When an interstitial Si atom beneath the Al₃Ti(110) surface with Al termination (1.4 Si atoms/nm², most stable site up to 2.15 Å deep) is calculated with r²SCAN+rVV10 on rescaled rev-vdW-DF2 geometries (remark: the same calculation in rev-vdW-DF2 missed its lab check on pure metals; metastable, as a structure with a displaced host atom lies over 1 eV lower; reference state: metastable, as a structure with a displaced host atom lies lower), the energy relative to Si on the surface is 1.48 eV.